We ran PW91 on a pyrite-type S$_2$Zn(001) slab (slab thickness = 9.0 Å) and found that its theoretical lowest direct bandgap is 1.852 eV. We ran PBEsol on CuAu-I AlAs$_2$Ga and found that its mean atomic volume is 23.2 A^3/atom. We ran vdW-DF-cx on aluminum on the carbon site (Al$_{C}$) in CO$_4$Si (space group C222$_1$) (substituted fraction x = 1/4) (remark: doubtful: it includes the strain energy of another functional's geometry) and found that its substitutional energy is -2.72 eV. When MgZnSe2 (space group P63mc) is calculated with AM05, the lowest optical phonon frequency at Γ (imaginary shown as negative) is 32.29 cm^-1. When the (010) surface of NaLaNi2O4 (space group Amm2) (9.1 Å film) is calculated with PBE, the workfunction is 3.01 eV. When BiSbTe$_3$ (space group R3m) is calculated with LDA, the formation energy is -0.16 eV/atom. We ran PET-MAD-S 1.6 (machine-learned potential) on AlIn₄GaN₆ (space group No. 8) and found that its formation energy is -0.46 eV/atom. When CuAu-ordered AsGa$_2$Sb (space group P-4m2) is calculated with PBE, the lattice parameter a is 4.230 Å, the c lattice constant is 5.993 Å, the mass density is 5.206 g/cm^3, the mean nearest-neighbor separation is 2.564 Å and the average bond length from Ga to its 4 closest atoms is 2.593 Å. We ran PET-OMAD-S (machine-learned potential) on Cl$_2$Cs$_3$I$_2$K (space group I4/mmm) (remark: doubtful: the cell and its end members may not have kept one structure) and found that its excess enthalpy over a mechanical mixture of P4/mmm K$_2$ClI and P4/mmm Cs$_2$ClI is 16.65 meV atom⁻¹. We ran RPBE+D3 on a GaInNSb(11-20) slab (space group P3m1) (slab thickness = 3.9 Å) (remark: doubtful: it includes the strain energy of another functional's geometry) and found that its E$_{surf}$ is 0.38 J m⁻². When Ge$_5$Si$_9$ (space group C2) is calculated with PBE, the theoretical largest eigenvalue gap in the neighborhood of the Fermi level is 0.585 eV and the theoretical HOMO-LUMO energy gap ΔE$_{HL}$ is 0.585 eV. When an As$_2$Ru$_2$Sr(100) slab (space group I4/mmm) (slab thickness = 4.2 Å) is calculated with PBE (remark: doubtful: it includes the strain energy of another functional's geometry), the E$_{surf}$ is 1.35 J m⁻². We ran WC on alpha-Ti and found that its density of states within about 0.2 eV of the Fermi energy is 1.071 states/eV per atom and its average electron speed at the Fermi level is 2.739 10⁵ m/s. When As$_3$BiMg$_6$ (space group R-3m) is calculated with PBEsol, the mean atomic volume is 24.9 A^3/atom. We ran PBEsol on the point defect Va_In[0] (site 1 of 2) in AlGaIn₂O₆ (space group R3, #146) (supercell size: 40 atoms) and found that its average outward displacement of the defect's nearest neighbors is 0.111 Å and its maximum host-atom displacement is 0.212 Å. When SnSi2CGe2 (space group P3m1) is calculated with PBEsol (remark: without LO-TO splitting), the ω$_{max}$(Γ) is 716 cm^-1.